Relaxed structures from a DFT study of As on Mg's site in MgZn7Se8 (F-43m)

They can include metastable forms and reference structures, such as a clean host or a free molecule. Learned potentials proposed many of the starting structures, and made any amorphous part.

A periodic cell (AsMg7Se64Zn56, charge +2, atomic moments summing to 0.7 μB), relaxed in r2SCAN:
128
Lattice="-11.4043 0 11.4043 0 11.4043 11.4043 -11.4043 11.4043 0" pbc="T T T"
As -0.001 0.002 0.001
Mg -5.704 5.701 0.005
Zn -2.903 2.9 0.085
Zn -8.508 8.506 0.083
Zn -2.902 0.086 2.903
Zn -5.726 2.871 2.873
Zn -0.085 2.9 2.904
Zn -8.535 5.682 2.872
Zn -2.872 5.726 2.873
Zn -11.324 8.508 2.901
Zn -5.682 8.534 2.872
Zn -8.509 11.324 2.902
Se -4.278 4.276 4.279
Se -7.127 7.125 4.28
Se -9.978 9.976 4.303
Se -12.832 12.83 4.304
Zn -8.535 2.869 5.684
Zn -2.873 2.872 5.726
Mg -11.4 5.701 5.702
Zn -5.705 5.701 5.705
Mg -0.004 5.701 5.705
Zn -8.535 8.533 5.726
Zn -2.872 8.533 5.681
Zn -14.251 8.562 5.716
Mg -17.107 11.403 5.704
Zn -11.406 11.405 5.744
Mg -5.703 11.395 5.703
Zn -8.561 14.252 5.718
Se -7.13 4.275 7.13
Se -4.279 7.125 7.128
Se -12.834 9.975 7.138
Se -9.977 12.832 7.138
Se -9.954 7.16 7.163
Se -7.164 9.951 7.164
Se -15.651 12.855 7.163
Se -12.858 15.646 7.164
Zn -8.506 0.081 8.506
Zn -11.326 2.902 8.507
Zn -5.684 2.869 8.536
Zn -8.536 5.724 8.537
Zn -2.872 5.682 8.535
Zn -5.726 8.533 8.535
Zn -0.083 8.506 8.508
Zn -2.902 11.324 8.509
Zn -14.252 5.719 8.56
Zn -17.097 8.562 8.56
Zn -11.399 8.559 8.559
Zn -14.253 11.413 8.561
Zn -8.56 11.399 8.56
Zn -11.414 14.252 8.561
Zn -5.718 14.252 8.561
Zn -8.561 17.097 8.561
Se -9.946 9.944 9.947
Se -12.863 12.861 9.949
Se -9.98 4.298 9.981
Se -12.834 7.134 9.978
Se -7.162 7.159 9.955
Se -15.676 9.976 9.979
Se -4.302 9.976 9.979
Se -18.513 12.829 9.982
Se -7.137 12.832 9.978
Se -15.648 15.645 9.952
Se -9.977 15.674 9.978
Se -12.833 18.508 9.979
Zn -8.507 2.901 11.327
Zn -2.901 8.507 11.324
Zn -11.407 5.742 11.407
Mg -5.701 5.701 11.402
Zn -14.253 8.561 11.412
Zn -8.559 8.559 11.399
Zn -17.072 11.405 11.408
Mg -11.405 11.402 11.406
Zn -5.744 11.405 11.406
Zn -14.252 14.251 11.399
Zn -8.561 14.252 11.413
Zn -11.407 17.069 11.407
Se -12.833 4.298 12.834
Se -9.978 7.134 12.835
Se -18.512 9.976 12.836
Se -7.137 9.975 12.835
Se -15.675 12.832 12.835
Se -4.302 12.83 12.832
Se -12.834 15.672 12.835
Se -9.979 18.508 12.834
Se -15.649 7.161 12.857
Se -12.864 9.945 12.865
Se -21.361 12.855 12.858
Se -9.948 12.862 12.864
Se -18.58 15.635 12.868
Se -7.163 15.646 12.859
Se -15.634 18.581 12.866
Se -12.856 21.361 12.856
Zn -14.25 17.097 14.25
Zn -8.56 5.718 14.251
Zn -11.412 8.561 14.253
Zn -5.715 8.562 14.251
Zn -14.251 11.4 14.251
Zn -8.56 11.413 14.253
Zn -17.095 14.252 14.25
Zn -11.399 14.252 14.252
Se -12.856 7.16 15.65
Se -15.646 9.951 15.647
Se -18.58 12.865 15.637
Se -21.348 15.633 15.635
Se -9.952 15.645 15.649
Se -12.865 18.58 15.635
Se -15.633 21.348 15.633
Se -9.978 9.976 15.677
Se -12.834 12.832 15.676
Se -7.161 12.855 15.652
Se -15.68 15.681 15.681
Se -18.534 18.534 15.682
Zn -8.56 8.562 17.096
Zn -11.408 11.405 17.071
Zn -14.251 14.253 17.094
Zn -17.108 17.109 17.108
Se -12.835 9.976 18.512
Se -9.981 12.83 18.513
Se -18.535 15.681 18.535
Se -15.681 18.534 18.534
Se -15.636 12.866 18.58
Se -12.868 15.635 18.58
Se -21.35 18.58 18.581
Se -18.581 21.347 18.581
Se -15.635 15.633 21.348
Se -12.856 12.854 21.362
Se -18.581 18.579 21.351
Se -21.357 21.355 21.357

A periodic cell (AsMg3Se32Zn28, charge -1), relaxed in r2SCAN with forces of up to 0.12 eV/Å left:
64
Lattice="0 11.4043 0 -11.4043 0 0 0 0 11.4043" pbc="T T T"
Mg -5.705 5.7 0.017
Zn -0.004 5.675 0.006
Zn -5.73 11.402 0.006
Zn -8.615 2.791 0.099
Zn -2.89 2.925 0.053
Zn -8.48 8.515 0.054
Se -10.024 1.381 1.409
Se -4.29 1.446 1.438
Se -9.96 7.115 1.439
Se -4.223 7.181 1.41
Se -7.164 4.241 1.466
Se -1.411 4.281 1.462
Se -7.123 9.994 1.462
Se -1.543 9.863 1.598
Zn -8.603 0.096 2.824
Zn -11.309 2.802 2.823
Zn -2.857 5.735 2.829
Zn -5.669 8.547 2.829
Zn -2.847 0.066 2.889
Zn -5.714 2.874 2.878
Zn -8.531 5.691 2.879
Zn -11.341 8.56 2.889
Se -1.448 7.165 4.236
Se -4.24 9.957 4.236
Se -7.168 1.482 4.258
Se -1.415 1.467 4.297
Se -9.925 4.238 4.257
Se -4.264 4.3 4.277
Se -7.106 7.142 4.277
Se -9.94 9.991 4.297
Mg -5.714 0.002 5.678
Zn -2.871 2.85 5.727
Zn -8.546 2.861 5.737
Zn -5.695 5.712 5.712
Mg 0.001 5.692 5.679
Zn -8.558 8.534 5.727
Zn -2.838 8.567 5.679
Zn -0.008 11.399 5.69
Se -9.983 1.423 7.143
Se -4.269 1.441 7.138
Se -7.115 4.29 7.142
Se -1.454 4.251 7.144
Se -9.965 7.136 7.14
Se -4.261 7.145 7.123
Se -7.154 9.951 7.143
Se -1.426 9.98 7.108
Zn -5.7 2.823 8.548
Zn -8.581 5.705 8.549
Zn -2.86 5.673 8.543
Zn -5.732 8.546 8.544
Zn -8.521 0.024 8.562
Zn -11.382 2.884 8.564
Zn -0.036 8.564 8.582
Zn -2.844 11.369 8.581
Se -1.632 1.638 9.837
Se -9.765 9.774 9.837
Se -4.278 4.259 9.938
Se -7.146 7.127 9.939
Se -7.133 1.448 9.999
Se -9.957 4.273 10
Se -1.422 7.074 9.96
Se -4.332 9.984 9.961
As -0.53 10.874 10.836
Zn -2.776 8.629 11.309

A periodic cell (AsMg3Se32Zn28, charge +2, net moment 1 μB), relaxed in HSE06:
64
Lattice="0 11.4043 0 -11.4043 0 0 0 0 11.4043" pbc="T T T"
Zn -2.895 2.892 0.074
Zn -8.51 8.507 0.074
Se -9.962 1.438 1.446
Se -4.291 1.425 1.422
Se -7.168 4.233 1.446
Se -1.424 4.291 1.423
Se -9.976 7.11 1.422
Se -7.11 9.977 1.423
Se -1.423 9.979 1.422
Se -4.226 7.174 1.452
Zn -2.891 0.078 2.891
Zn -5.708 2.861 2.857
Zn -0.075 2.892 2.894
Zn -8.54 5.693 2.857
Zn -2.86 5.703 2.859
Zn -11.323 8.51 2.89
Zn -5.697 8.54 2.859
Zn -8.509 11.325 2.894
Se -7.171 1.456 4.227
Se -9.944 4.23 4.227
Se -1.453 7.174 4.226
Se -4.227 9.948 4.226
Se -1.423 1.425 4.291
Se -4.274 4.276 4.273
Se -7.125 7.127 4.273
Se -9.976 9.977 4.291
Mg -5.696 0.006 5.695
Zn -8.542 2.858 5.696
Zn -2.858 2.861 5.707
Mg -11.394 5.705 5.695
Zn -5.701 5.7 5.7
Zn -8.539 8.542 5.707
Zn -2.86 8.54 5.696
Zn -11.403 11.402 5.704
Se -9.975 1.426 7.11
Se -7.124 4.277 7.123
Se -4.274 7.127 7.124
Se -1.424 9.977 7.109
Se -4.228 1.457 7.17
Se -1.447 4.234 7.167
Se -9.944 7.173 7.17
Se -7.168 9.954 7.167
Zn -8.515 0.069 8.514
Zn -11.332 2.886 8.514
Zn -5.697 2.859 8.541
Zn -8.542 5.704 8.541
Zn -2.858 5.693 8.539
Zn -5.708 8.542 8.539
Zn -0.075 8.507 8.509
Zn -2.895 11.326 8.508
Se -4.228 4.23 9.943
Se -7.171 7.174 9.943
Se -7.111 1.426 9.974
Se -1.447 1.439 9.961
Se -9.975 4.29 9.974
Se -1.423 7.11 9.975
Se -9.963 9.954 9.962
Se -4.291 9.977 9.975
Zn -8.515 2.886 11.331
Zn -2.89 8.511 11.323
As -11.398 0.004 11.397
Zn -11.403 5.697 11.402
Mg -5.696 5.705 11.393
Zn -5.705 11.402 11.402

A periodic cell (AsMg3Se32Zn28, net moment 1 μB), relaxed in HSE06:
64
Lattice="0 11.4043 0 -11.4043 0 0 0 0 11.4043" pbc="T T T"
Zn -8.541 2.862 0.023
Mg -5.684 5.718 0.001
Zn -0.022 5.679 0.004
Zn -5.722 11.381 0.004
Zn -2.935 2.856 0.055
Zn -8.546 8.468 0.054
Zn -2.797 8.605 0.052
Se -1.341 10.061 1.327
Se -4.307 1.39 1.448
Se -1.452 4.258 1.435
Se -10.012 7.096 1.448
Se -7.144 9.95 1.435
Se -7.139 4.263 1.459
Se -4.23 7.173 1.451
Se -9.875 1.527 1.602
Zn -0.067 8.603 2.783
Zn -2.799 11.335 2.783
Zn -5.721 2.835 2.861
Zn -0.072 2.858 2.917
Zn -8.567 5.681 2.861
Zn -2.875 5.699 2.861
Zn -5.703 8.527 2.861
Zn -8.544 11.331 2.916
Se -1.465 7.171 4.216
Se -4.231 9.937 4.216
Se -7.171 1.446 4.262
Se -1.464 1.391 4.29
Se -9.957 4.231 4.262
Se -4.292 4.264 4.277
Se -7.138 7.11 4.277
Se -10.011 9.938 4.29
Zn -8.582 2.821 5.723
Zn -2.875 2.835 5.707
Zn -5.725 5.677 5.709
Mg -0.015 5.716 5.671
Zn -8.566 8.527 5.707
Zn -2.875 8.527 5.688
Mg -5.686 11.387 5.672
Zn -0.02 11.382 5.704
Se -10.006 1.397 7.143
Se -7.151 4.251 7.134
Se -1.474 4.263 7.126
Se -4.292 7.109 7.122
Se -7.14 9.929 7.126
Se -1.451 9.951 7.127
Se -4.278 1.447 7.157
Se -9.955 7.124 7.157
Zn -0.036 2.86 8.527
Zn -0.07 8.469 8.529
Zn -2.932 11.332 8.529
Zn -8.543 11.366 8.527
Zn -5.741 2.821 8.566
Zn -8.581 5.661 8.566
Zn -2.877 5.681 8.551
Zn -5.721 8.526 8.551
Se -1.617 1.526 9.862
Se -4.279 4.231 9.941
Se -7.171 7.123 9.941
Se -9.876 9.784 9.861
Se -7.16 1.397 9.99
Se -10.006 4.243 9.99
Se -1.464 7.097 9.995
Se -4.305 9.938 9.995
As -10.98 0.422 10.966

A periodic cell (AsMg3Se32Zn28, charge +3), relaxed in DD-RSH-CAM:
64
Lattice="0 11.4043 0 -11.4043 0 0 0 0 11.4043" pbc="T T T"
As -0.002 11.4 0.001
Zn -2.911 2.909 0.115
Zn -8.491 8.49 0.114
Se -10.038 1.363 1.351
Se -4.299 1.422 1.423
Se -7.173 4.228 1.436
Se -1.423 4.303 1.422
Se -9.979 7.102 1.422
Se -4.229 7.172 1.447
Se -7.098 9.978 1.421
Se -1.364 10.037 1.364
Zn -2.916 0.11 2.915
Zn -5.712 2.865 2.859
Zn -0.117 2.91 2.91
Zn -8.537 5.689 2.859
Zn -2.867 5.705 2.866
Zn -11.292 8.486 2.914
Zn -5.697 8.534 2.866
Zn -8.492 11.286 2.909
Se -7.176 1.446 4.218
Se -9.955 4.224 4.218
Se -1.448 7.172 4.229
Se -4.23 9.953 4.229
Se -1.424 1.422 4.299
Se -4.276 4.272 4.274
Se -7.128 7.125 4.274
Se -9.979 9.977 4.297
Mg -5.699 0.01 5.697
Zn -8.535 2.866 5.687
Zn -2.861 2.865 5.711
Mg -11.391 5.703 5.697
Zn -5.701 5.7 5.699
Zn -8.536 8.54 5.71
Zn -2.866 8.534 5.696
Zn -11.402 11.403 5.701
Se -9.973 1.427 7.095
Se -7.124 4.277 7.122
Se -4.276 7.125 7.127
Se -1.422 9.978 7.098
Se -4.22 1.447 7.175
Se -1.437 4.229 7.172
Se -9.954 7.181 7.175
Se -7.172 9.963 7.172
Zn -8.491 0.116 8.49
Zn -11.285 2.91 8.49
Zn -5.688 2.866 8.534
Zn -8.534 5.713 8.533
Zn -2.86 5.69 8.536
Zn -5.71 8.54 8.536
Zn -0.115 8.49 8.491
Zn -2.91 11.286 8.491
Se -7.096 1.427 9.972
Se -1.351 1.363 10.037
Se -4.22 4.224 9.954
Se -9.973 4.305 9.972
Se -1.423 7.103 9.979
Se -7.176 7.181 9.953
Se -10.039 10.05 10.038
Se -4.298 9.977 9.978
Zn -8.491 2.909 11.284
Zn -2.913 8.487 11.293
Zn -11.402 5.699 11.401
Mg -5.698 5.703 11.39
Zn -5.701 11.402 11.4

A periodic cell (AsMg3Se32Zn28, charge +2, net moment 1 μB), relaxed in DD-RSH-CAM:
64
Lattice="0 11.4043 0 -11.4043 0 0 0 0 11.4043" pbc="T T T"
Zn -2.897 2.893 0.073
Zn -8.508 8.505 0.073
Se -9.971 1.43 1.44
Se -4.292 1.423 1.422
Se -7.16 4.241 1.439
Se -1.423 4.29 1.422
Se -9.977 7.109 1.422
Se -4.234 7.167 1.446
Se -7.111 9.977 1.423
Se -1.412 9.989 1.412
Zn -2.892 0.076 2.891
Zn -5.708 2.861 2.856
Zn -0.075 2.893 2.896
Zn -8.54 5.693 2.857
Zn -2.86 5.703 2.859
Zn -11.325 8.51 2.89
Zn -5.697 8.541 2.859
Zn -8.508 11.326 2.896
Se -7.164 1.451 4.234
Se -9.95 4.237 4.234
Se -1.447 7.167 4.233
Se -4.234 9.954 4.233
Se -1.423 1.423 4.291
Se -4.274 4.275 4.273
Se -7.125 7.127 4.273
Se -9.977 9.978 4.291
Mg -5.695 0.006 5.695
Zn -8.542 2.858 5.696
Zn -2.858 2.861 5.707
Mg -11.394 5.706 5.694
Zn -5.701 5.7 5.699
Zn -8.539 8.543 5.707
Zn -2.86 8.541 5.696
Zn -11.403 11.402 5.704
Se -9.976 1.425 7.111
Se -7.125 4.276 7.124
Se -4.274 7.127 7.124
Se -1.423 9.977 7.11
Se -4.236 1.451 7.163
Se -1.44 4.242 7.159
Se -9.95 7.166 7.163
Se -7.16 9.96 7.159
Zn -8.514 0.067 8.513
Zn -11.334 2.888 8.512
Zn -5.698 2.858 8.542
Zn -8.542 5.703 8.541
Zn -2.858 5.693 8.539
Zn -5.708 8.543 8.538
Zn -0.074 8.505 8.507
Zn -2.897 11.327 8.507
Se -4.236 4.237 9.949
Se -7.164 7.166 9.949
Se -7.112 1.425 9.975
Se -1.441 1.43 9.97
Se -9.976 4.289 9.975
Se -1.423 7.109 9.976
Se -9.971 9.961 9.971
Se -4.292 9.978 9.976
Zn -8.514 2.887 11.333
Zn -2.891 8.51 11.325
As -11.396 0.006 11.395
Zn -11.403 5.697 11.402
Mg -5.695 5.706 11.393
Zn -5.705 11.402 11.402

A periodic cell (AsMg3Se32Zn28, charge +1), relaxed in DD-RSH-CAM:
64
Lattice="0 11.4043 0 -11.4043 0 0 0 0 11.4043" pbc="T T T"
Zn -2.916 2.887 0.037
Zn -8.518 8.49 0.038
Se -4.305 1.421 1.419
Se -7.153 4.252 1.438
Se -1.437 4.272 1.424
Se -9.984 7.1 1.419
Se -4.233 7.172 1.436
Se -7.132 9.968 1.424
Se -1.414 9.99 1.402
Se -9.927 1.476 1.542
Zn -2.862 5.703 2.848
Zn -5.702 8.543 2.848
Zn -2.872 0.054 2.856
Zn -5.719 2.855 2.856
Zn -0.049 2.887 2.901
Zn -8.55 5.686 2.856
Zn -11.351 8.533 2.857
Zn -8.517 11.355 2.902
Se -1.452 7.171 4.22
Se -4.234 9.954 4.22
Se -1.435 1.422 4.288
Se -7.155 1.452 4.26
Se -9.953 4.25 4.259
Se -4.282 4.278 4.265
Se -7.127 7.123 4.266
Se -9.983 9.97 4.289
Zn -8.567 2.839 5.714
Zn -2.871 2.858 5.701
Zn -5.715 5.69 5.698
Mg -0.009 5.713 5.682
Zn -8.548 8.534 5.702
Zn -2.863 8.542 5.689
Mg -5.693 11.395 5.682
Zn -0.014 11.392 5.706
Se -9.996 1.41 7.133
Se -4.27 1.454 7.141
Se -7.139 4.267 7.124
Se -1.454 4.254 7.137
Se -9.952 7.136 7.143
Se -4.283 7.123 7.112
Se -7.153 9.952 7.138
Se -1.439 9.967 7.119
Zn -8.546 0.001 8.53
Zn -5.725 2.842 8.55
Zn -0.003 2.861 8.53
Zn -2.872 5.689 8.534
Zn -5.717 8.534 8.534
Zn -0.049 8.493 8.506
Zn -2.913 11.357 8.505
Zn -8.564 5.68 8.551
Se -1.555 1.477 9.916
Se -4.271 4.25 9.939
Se -7.156 7.135 9.939
Se -9.929 9.852 9.918
Se -7.147 1.412 9.978
Se -9.994 4.258 9.978
Se -1.434 7.102 9.968
Se -4.303 9.972 9.968
Zn -2.869 8.536 11.337
As -11.367 0.039 11.355
Zn -8.546 2.859 11.388
Mg -5.696 5.71 11.399
Zn -0.012 5.683 11.4
Zn -5.722 11.393 11.4

A periodic cell (AsMg3Se32Zn28, net moment 1 μB), relaxed in DD-RSH-CAM:
64
Lattice="0 11.4043 0 -11.4043 0 0 0 0 11.4043" pbc="T T T"
Zn -8.54 2.862 0.024
Mg -5.682 5.72 0.001
Zn -0.022 5.679 0.004
Zn -5.722 11.38 0.004
Zn -2.937 2.856 0.058
Zn -8.546 8.465 0.057
Zn -2.791 8.61 0.053
Se -1.321 10.081 1.307
Se -1.453 4.257 1.436
Se -4.233 7.169 1.444
Se -7.145 9.95 1.435
Se -4.309 1.387 1.452
Se -7.13 4.272 1.452
Se -10.014 7.093 1.451
Se -9.882 1.521 1.601
Zn -0.068 8.608 2.777
Zn -2.794 11.333 2.778
Zn -5.723 2.835 2.862
Zn -0.074 2.858 2.92
Zn -8.567 5.679 2.862
Zn -2.875 5.7 2.86
Zn -5.702 8.528 2.86
Zn -8.544 11.328 2.919
Se -1.458 7.168 4.219
Se -4.235 9.944 4.219
Se -7.166 1.439 4.27
Se -1.468 1.389 4.292
Se -9.964 4.236 4.27
Se -4.292 4.264 4.278
Se -7.138 7.11 4.278
Se -10.013 9.934 4.292
Zn -8.583 2.819 5.724
Zn -2.876 2.836 5.708
Zn -5.725 5.677 5.709
Mg -0.014 5.719 5.669
Zn -8.566 8.527 5.708
Zn -2.875 8.527 5.687
Mg -5.684 11.388 5.669
Zn -0.021 11.382 5.704
Se -10.008 1.395 7.145
Se -7.152 4.25 7.135
Se -1.466 4.271 7.117
Se -4.293 7.109 7.122
Se -7.132 9.937 7.118
Se -1.451 9.951 7.128
Se -4.285 1.44 7.152
Se -9.962 7.117 7.152
Zn -0.038 2.86 8.526
Zn -0.073 8.467 8.529
Zn -2.935 11.329 8.529
Zn -8.543 11.364 8.527
Zn -5.741 2.82 8.568
Zn -8.582 5.661 8.568
Zn -2.877 5.679 8.551
Zn -5.723 8.525 8.551
Se -1.616 1.519 9.869
Se -4.286 4.236 9.948
Se -7.166 7.116 9.947
Se -9.883 9.786 9.868
Se -7.162 1.395 9.992
Se -10.007 4.24 9.992
Se -1.468 7.095 9.997
Se -4.307 9.934 9.997
As -10.966 0.436 10.951

A periodic cell (AsMg3Se32Zn28, charge -1), relaxed in DD-RSH-CAM with forces of up to 0.10 eV/Å left:
64
Lattice="0 11.4043 0 -11.4043 0 0 0 0 11.4043" pbc="T T T"
Zn -5.713 0.006 0.043
Zn -11.396 5.688 0.042
Zn -8.576 2.824 0.117
Zn -2.872 2.905 0.071
Mg -5.629 5.773 0.087
Zn -8.496 8.528 0.07
Se -4.104 7.298 1.3
Se -10.01 1.393 1.396
Se -4.275 1.436 1.471
Se -7.117 4.283 1.463
Se -1.412 4.29 1.479
Se -9.965 7.125 1.471
Se -7.112 9.989 1.478
Se -1.559 9.842 1.762
Zn -8.587 0.091 2.814
Zn -11.306 2.818 2.816
Zn -2.895 5.816 2.776
Zn -5.585 8.508 2.776
Zn -5.701 2.884 2.887
Zn -8.515 5.701 2.887
Zn -2.861 0.082 2.979
Zn -11.32 8.537 2.979
Se -7.153 1.472 4.268
Se -1.381 1.491 4.326
Se -9.926 4.25 4.27
Se -4.247 4.335 4.255
Se -1.445 7.125 4.298
Se -7.066 7.155 4.255
Se -9.912 10.018 4.326
Se -4.274 9.957 4.297
Zn -11.402 0 5.729
Zn -8.546 2.854 5.735
Zn -2.841 2.911 5.695
Zn -5.692 5.71 5.703
Mg -0.006 5.653 5.707
Zn -8.491 8.56 5.695
Zn -2.835 8.567 5.712
Mg -5.746 11.396 5.705
Se -4.309 1.513 7.076
Se -7.113 4.287 7.143
Se -9.889 7.092 7.077
Se -4.269 7.132 7.139
Se -9.973 1.428 7.176
Se -1.443 4.245 7.195
Se -7.155 9.958 7.193
Se -1.42 9.982 7.154
Zn -2.947 0.048 8.471
Zn -11.353 8.455 8.471
Zn -8.548 0.012 8.615
Zn -11.388 2.851 8.617
Zn -5.714 2.852 8.583
Zn -8.55 5.685 8.582
Zn -2.884 5.678 8.571
Zn -5.724 8.517 8.57
Se -1.617 1.531 9.887
Se -1.363 7.056 9.918
Se -9.869 9.784 9.886
Se -4.345 10.038 9.918
Se -7.131 1.447 10.025
Se -9.954 4.269 10.025
Se -4.284 4.263 9.989
Se -7.139 7.116 9.987
Zn -2.321 9.08 10.885
As -0.525 10.875 11.034

A periodic cell (AsMg3Se32Zn28, charge +3), relaxed in HSE06:
64
Lattice="0 11.4043 0 -11.4043 0 0 0 0 11.4043" pbc="T T T"
As -0.001 11.4 0
Zn -2.901 2.9 0.105
Zn -8.501 8.5 0.104
Se -10.03 1.37 1.356
Se -4.292 1.421 1.421
Se -7.182 4.219 1.442
Se -1.421 4.297 1.42
Se -9.98 7.109 1.42
Se -7.104 9.98 1.42
Se -1.37 10.03 1.37
Se -4.221 7.18 1.451
Zn -2.904 0.1 2.903
Zn -5.709 2.861 2.858
Zn -0.107 2.9 2.901
Zn -8.541 5.693 2.858
Zn -2.863 5.704 2.862
Zn -11.301 8.497 2.903
Zn -5.698 8.538 2.862
Zn -8.501 11.294 2.9
Se -7.185 1.451 4.211
Se -9.949 4.216 4.21
Se -1.452 7.18 4.22
Se -4.221 9.948 4.219
Se -1.422 1.42 4.291
Se -4.274 4.274 4.273
Se -7.128 7.127 4.273
Se -9.981 9.98 4.292
Mg -5.699 0.009 5.698
Zn -8.539 2.862 5.691
Zn -2.859 2.861 5.708
Mg -11.391 5.702 5.698
Zn -5.702 5.7 5.701
Zn -8.541 8.542 5.707
Zn -2.863 8.539 5.697
Zn 0.001 11.403 5.701
Se -9.974 1.425 7.101
Se -7.125 4.276 7.124
Se -4.274 7.127 7.127
Se -1.421 9.98 7.103
Se -4.212 1.452 7.184
Se -1.444 4.22 7.18
Se -9.949 7.189 7.183
Se -7.181 9.956 7.18
Zn -8.501 0.106 8.5
Zn -11.293 2.9 8.5
Zn -5.692 2.862 8.538
Zn -8.539 5.709 8.538
Zn -2.859 5.693 8.54
Zn -5.708 8.542 8.54
Zn -0.105 8.5 8.5
Zn -2.901 11.295 8.5
Se -4.212 4.216 9.948
Se -7.184 7.189 9.948
Se -7.102 1.425 9.973
Se -1.357 1.371 10.028
Se -9.975 4.3 9.974
Se -1.421 7.109 9.98
Se -10.03 10.043 10.029
Se -4.292 9.98 9.98
Zn -8.501 2.9 11.291
Zn -2.903 8.498 11.302
Zn -11.403 5.7 11.402
Mg -5.699 5.702 11.39
Zn -5.702 11.403 11.402

A periodic cell (AsMg3Se32Zn28, charge +2, atomic moments summing to 0.7 μB), relaxed in HSE06:
64
Lattice="0 11.4043 0 -11.4043 0 0 0 0 11.4043" pbc="T T T"
Zn -2.889 2.887 0.062
Zn -8.514 8.512 0.062
Se -9.965 1.435 1.443
Se -4.284 1.423 1.42
Se -7.167 4.234 1.447
Se -1.422 4.286 1.421
Se -9.978 7.116 1.42
Se -7.115 9.979 1.421
Se -1.42 9.98 1.419
Se -4.228 7.173 1.452
Zn -2.886 0.065 2.885
Zn -5.705 2.858 2.856
Zn -0.063 2.887 2.888
Zn -8.543 5.696 2.856
Zn -2.858 5.701 2.857
Zn -11.336 8.515 2.885
Zn -5.7 8.543 2.857
Zn -8.514 11.337 2.888
Se -7.171 1.457 4.227
Se -9.944 4.23 4.227
Se -1.454 7.173 4.227
Se -4.227 9.947 4.226
Se -1.421 1.423 4.284
Se -4.273 4.276 4.272
Se -7.126 7.128 4.272
Se -9.978 9.98 4.284
Mg -5.696 0.006 5.695
Zn -8.545 2.856 5.7
Zn -2.857 2.858 5.704
Mg -11.394 5.704 5.695
Zn -5.702 5.7 5.701
Zn -8.543 8.545 5.704
Zn -2.858 8.543 5.699
Zn 0.001 11.403 5.703
Se -9.977 1.423 7.116
Se -7.126 4.275 7.125
Se -4.273 7.128 7.125
Se -1.422 9.979 7.114
Se -4.229 1.457 7.17
Se -1.448 4.234 7.166
Se -9.944 7.172 7.17
Se -7.167 9.952 7.166
Zn -8.519 0.057 8.518
Zn -11.344 2.882 8.518
Zn -5.7 2.856 8.544
Zn -8.545 5.701 8.545
Zn -2.857 5.696 8.543
Zn -5.705 8.545 8.543
Zn -0.063 8.512 8.513
Zn -2.889 11.338 8.513
Se -4.228 4.23 9.943
Se -7.171 7.173 9.943
Se -7.116 1.423 9.977
Se -1.444 1.436 9.963
Se -9.978 4.285 9.977
Se -1.421 7.116 9.977
Se -9.965 9.957 9.964
Se -4.285 9.98 9.977
Zn -8.519 2.882 11.343
Zn -2.886 8.515 11.335
As -11.397 0.003 11.396
Mg -5.696 5.704 11.393
Zn 0.001 5.699 11.403
Zn -5.703 11.402 11.403

A periodic cell (AsMg3Se32Zn28, charge +1), relaxed in HSE06:
64
Lattice="0 11.4043 0 -11.4043 0 0 0 0 11.4043" pbc="T T T"
Zn -2.902 2.878 0.03
Zn -8.528 8.504 0.031
Se -4.296 1.42 1.419
Se -7.163 4.242 1.448
Se -1.435 4.271 1.421
Se -9.986 7.109 1.419
Se -4.235 7.17 1.447
Se -7.134 9.97 1.421
Se -1.431 9.974 1.417
Se -9.924 1.48 1.53
Zn -2.862 5.697 2.85
Zn -5.708 8.543 2.85
Zn -2.874 0.04 2.86
Zn -5.714 2.851 2.854
Zn -0.043 2.877 2.887
Zn -8.554 5.691 2.854
Zn -11.365 8.531 2.861
Zn -8.528 11.362 2.888
Se -7.164 1.454 4.246
Se -9.951 4.241 4.246
Se -1.463 7.172 4.22
Se -4.233 9.942 4.22
Se -1.433 1.42 4.281
Se -4.282 4.274 4.268
Se -7.131 7.123 4.268
Se -9.986 9.972 4.281
Zn -8.561 2.844 5.706
Zn -2.867 2.851 5.701
Zn -5.712 5.693 5.699
Mg -0.011 5.707 5.684
Zn -8.554 8.539 5.701
Zn -2.863 8.542 5.696
Mg -5.7 11.394 5.684
Zn -0.01 11.396 5.703
Se -9.99 1.415 7.128
Se -4.262 1.454 7.148
Se -1.461 4.243 7.147
Se -7.137 4.269 7.123
Se -9.951 7.145 7.149
Se -4.282 7.123 7.118
Se -7.163 9.944 7.148
Se -1.435 9.971 7.119
Zn -8.545 0.006 8.533
Zn -5.718 2.844 8.547
Zn -11.4 2.86 8.532
Zn -8.561 5.687 8.547
Zn -2.868 5.69 8.54
Zn -5.715 8.538 8.54
Zn -0.043 8.504 8.514
Zn -2.902 11.363 8.513
Se -1.547 1.482 9.907
Se -4.261 4.241 9.936
Se -7.165 7.145 9.936
Se -9.925 9.86 9.91
Se -7.141 1.415 9.976
Se -9.99 4.264 9.976
Se -1.433 7.109 9.97
Se -4.297 9.972 9.97
As -11.377 0.029 11.36
Zn -8.545 2.86 11.386
Mg -5.701 5.705 11.398
Zn -0.01 5.688 11.401
Zn -2.874 8.531 11.35
Zn -5.717 11.396 11.401
